Calculated properties

Task: estimate the HSE06 ΔSCF on r²SCAN+rVV10 geometries result for an N atom (in a molecule with no bond to the surface; bonded to C and W; one of 2 alike) of intact adsorbed W(NtBu)2(NMe2)2 on α-cristobalite SiO$_{2}$(101) surface with 4.9 single silanol groups per nm² (coverage = 0.61/nm2) (remark: not checked against measurements).
Answer: core-level N 1s binding-energy shift (relative to N bonded to C and W in gaseous W(NtBu)2(NMe2)2) 0.64 eV

Q: What does r²SCAN ΔSCF on r²SCAN+rVV10 geometries give for an N atom (bonded to H and 2 C, and to Hf of the surface; donating an H bond to F) of intact adsorbed HNMe2 on am-HfO$_{2}$ with a surface F concentration of 6.7 at./nm² (coverage = 0.84/nm2) (remark: not checked against measurements; one small patch, and a learned potential made the glass; the surface is metastable, as it has a lower form; a bond of the surface opens)?
A: The N 1s CLS vs. N bonded to H and 2 C in gas-phase HNMe2 is 0.92 eV, the initial-state part of the N 1s shift (relative to N bonded to H and 2 C in gaseous HNMe2) is 2.42 eV and the final-state (screening) part of the N 1s shift (relative to N bonded to H and 2 C in gaseous HNMe2) is -1.50 eV.